alpha-gallium oxide, F in an interstitial position, q = -1, defect density 1×10²⁰ cm⁻³, RTA at 300 K, without phonon-carrier scattering by PBEsol (partly with r²SCAN force constants) + T-matrix and Boltzmann transport (remark: the same calculation in r2SCAN missed its lab check on dopants that give free carriers; the defect's scattering is probably a little low) → frequency at which the cumulative κL reaches 50% of its total 2.4 THz, phonon MFP Λ at κ_cum/κL = 50% 65 nm